Simulation summary

An Er dopant on a Si site (Er_Si) in beta-trisilicon tetranitride (charge state -1, free-carrier scattering neglected, defect concentration 1 × 10²⁰ cm⁻³, directionally averaged) was studied in PBEsol (partly with r2SCAN force constants) + T-matrix and Boltzmann transport (remark: the same calculation in r2SCAN missed its lab check on dopants that give free carriers; the defect's scattering is probably a little low; this method makes the pure crystal's conductivity far too high), where its Δ(1/κ) at 300 K equals 18 m K/kW.